At the DFT-PBEsol level, magnesium zinc sulfide (MgZn3S4) [P3m1] shows a formation energy of -0.96 eV/atom. At the optB88-vdW level, tetragonal molybdenum dioxide shows a density of states within about 0.2 eV of the Fermi level of 0.434 states/eV per atom, a spin polarisation near the Fermi level of 37.11 % and a largest spin moment on one atom of 1.795 μB. According to PBEsol+DMFT, scandium titanium boride (ScTi2B6) [P6/mmm] has a largest lasting moment of a d shell in the paramagnet of 0.039 μB, a largest instantaneous moment of a d shell of 1.544 μB and a mass enhancement of the quasiparticles of 1.064. At the DFT-PBEsol level, D022 TaPt3 [I4/mmm] (remark: without LO-TO splitting) shows a highest zone-center phonon frequency of 171 cm-1. At the DFT-r2SCAN level, full-Heusler FeCo2Ga (biaxially strained by +0.8% in the (001) plane) shows a density of 8.801 g/cm³, a mean distance to the nearest neighbour of 2.462 Å, a shortest distance from Co to its first shell of neighbours of 2.462 Å, a longest distance from Co to its first shell of neighbours of 2.462 Å and a strain normal to the (001) plane of -0.865 %. According to BEEF-vdW, barium palladium phosphide (BaPd2P4) [I4/mmm] has a formation energy of -0.65 eV/atom. According to DFT-PBEsol, the Ti-Cu-Ga compound TiCu2Ga [F-43m] has a lowest optical phonon at the zone centre (negative if imaginary) of 163.0 cm⁻¹, an electron-phonon coupling constant λ of 0.380 and an electrons' mean free path at 300 K of 5.143 nm. At the DFT-r2SCAN level, the W-Ir-Ni compound W2IrNi [Pmm2] shows a formation energy of -0.10 eV/atom. According to DFT-PBEsol, the Pt-Ag compound PtAg5 [P-62m] has a volume of 16.3 Å³/atom. At the SevenNet-l3i5 (machine-learned potential) level, the Pt-Au compound PtAu3 [C2/m] (under biaxial strain of +2.4% in the (001) plane, other dimensions fixed) shows an energy relative to the unstrained cell of 20.38 meV/atom and a mean in-plane stress, positive in tension of 7.190 GPa. At the DFT-HSE06 level, wurtzite beryllium oxide (biaxially strained by +0.75% in the (11-20) plane) shows a calculated band gap of 9.39 eV. In experiments on unstrained BeO (wurtzite, P63mc), the band gap is 10.63 eV (77 K, direct). At the DFT-r2SCAN level, hafnium zirconium nitride (HfZr5N6) [P4/mmm] (remark: doubtful: differences from other cells or methods may come from unequal k-meshes, smearings or other settings) shows a resistivity from phonons at 300 K (in the basal plane) of 15.65 μΩ cm, a resistivity from phonons at 300 K (along c) of 21.85 μΩ cm, an electron-phonon coupling constant λ of 0.855 and an electrons' mean free path at 300 K of 4.495 nm. According to r2SCAN+D3(BJ)-ATM, cadmium zinc telluride (Cd3Zn2Te5) [Imm2] has a mean electron effective mass of 0.10 m_e. According to DFT (LDA), Ba2SbZnN [P4/mmm] has a formation energy of -0.47 eV/atom. At the DFT-PBEsol level, fergusonite lutetium tantalate [C2/c] (uniaxial strain ∥ [001]: -1.5%) shows an energy relative to the unstrained cell of 2.394 meV/atom and a uniaxial stress, positive in tension of -4.338 GPa. At the vdW-DF-cx level, YMn2Si2 [Fmmm] shows a net magnetic moment of 0.72 μB/atom. According to DFT-r2SCAN, Mg3Zn2O5 [I4/mmm] (+1.8% shear strain between [001] and [100]) has a mean lattice thermal conductivity at 300 K of 14.04 W/(m K), a lattice thermal conductivity across the c axis at 300 K of 15.31 W/(m K) and a mean lattice thermal conductivity at 300 K with a single isotope of each element of 14.35 W/(m K). According to DFT-HSE06, Li2BiSbSe4 [P2/m] has a lowest optical phonon at the zone centre (negative if imaginary) of -64.93 cm⁻¹. According to rev-vdW-DF2, CdIn2SeTe3 [P1] (remark: doubtful: it includes the strain energy of another functional's geometry) has a formation energy of -0.37 eV/atom. At the DFT-r2SCAN level, CdIn2GeSbAs3 [Cm] (uniaxial strain ∥ [010]: +1.5%) (remark: doubtful: differences from other cells or methods may come from unequal k-meshes, smearings or other settings; without LO-TO splitting) shows a highest zone-center phonon frequency of 249 cm-1. According to DFT-PBEsol, TiSi3C4 [P3m1] (uniaxial strain ∥ [0001]: +1.6%) (remark: without LO-TO splitting) has a highest zone-center phonon frequency of 832 cm-1. According to DFT-r2SCAN, KNi2Se2 [I4/mmm] (at 4 GPa) has a density of states within about 0.2 eV of the Fermi level of 1.003 states/eV per atom, a Drude plasma energy (mean over directions) of 3.481 eV, a Drude plasma energy (in the basal plane) of 3.858 eV, a Drude plasma energy (along c) of 2.565 eV, a resistivity times mean free path, ρλ (mean over directions) of 12.71 10⁻¹⁶ Ω m² and a resistivity times mean free path, ρλ (in the basal plane) of 9.946 10⁻¹⁶ Ω m². At the DFT-HSE06 level, InP2O4Br [P4/mmm] (remark: doubtful) shows a calculated band gap of 0.28 eV. At the DFT-r2SCAN level, AlInSSe2 [Cc] (remark: doubtful) shows a hole mass (harmonic mean over directions) of 0.841 m_e. According to r2SCAN+rVV10, the Fe-Al-Zn compound Fe9AlZn2 [P-3m1] has a net magnetic moment of 1.89 μB/atom. At the DFT-HSE06 level, Ag2InAlS2Se2 [C2] shows a lowest optical phonon at the zone centre (negative if imaginary) of 30.54 cm⁻¹. At the DFT-r2SCAN level, yttrium niobium selenide (YNbSe4) [C2/c] (under biaxial strain of +2% in the (010) plane, other dimensions fixed) shows an energy relative to the unstrained cell of 9.848 meV/atom and a mean in-plane stress, positive in tension of 3.054 GPa. At the PBEsol+D3(BJ) level, Cs2Ca2Br5Cl [Amm2] shows a formation energy of -2.58 eV/atom. According to PET-OMAD-S+D3(BJ) (machine-learned potential), ZnSiPSb [I212121] has an elastic Debye temperature of 323.6 K. According to OFR2, vanadium molybdenum fluoride (VMoF6) [R-3] (uniaxial strain ∥ [11-20]: +2.25%) has a net magnetic moment of 0.62 μB/atom. According to DFT (LDA), rubidium lithium iodide (RbLiI2) [Cmcm] (remark: doubtful) has a hole mass (harmonic mean over directions) of 0.733 m_e. At the vdW-DF-cx level, ε-iron (remark: without LO-TO splitting) shows a highest zone-center phonon frequency of 375 cm-1.